[PBE+D2] Zn6TeSO4 in Cm (remark: doubtful: it includes the strain energy of another functional's geometry): ΔE_mix vs. Cmc21 Zn3SO2 and Cmc21 Zn3TeO2 = 12.35 meV atom⁻¹